DFT results

r2SCAN+SOC run on La8Sb5Te (space group I-4), Mo substituting for Sb (site 2 of 2), 1 in 10 finished: density of states within about 0.4 eV of the Fermi level = 0.827 states/eV per atom
r²SCAN run on Mg3AgZn8 (space group P3m1) finished: density of states within about 0.4 eV of the Fermi level = 0.230 states/eV per atom
r2SCAN-L run on rutile tungsten dioxide (space group P42/mnm, #136), sulfur atom occupying an oxygen lattice site, x_S = 25% finished: density of states within about 0.4 eV of the Fermi level = 0.333 states/eV per atom
r²SCAN run on Ba2Au7Bi (space group P-4m2) finished: density of states within about 0.4 eV of the Fermi level = 0.311 states/eV per atom